Simulation summary

| crystal | method | remark | common logarithm of the desorption rate coefficient k_des in s⁻¹ at 200 °C | common logarithm of the desorption rate coefficient k_des in s⁻¹ at 300 °C | common logarithm of the desorption rate coefficient k_des in s⁻¹ at 400 °C |
|---|---|---|---|---|---|
| BH2Cl/Mo(111) adsorption system | detailed balance with unit sticking on optB88-vdW//rev-vdW-DF2 | the same calculation in rev-vdW-DF2 missed its lab check on binding energies; some starts fell apart, so it may be short-lived | -9.4 | -4.9 | -1.7 |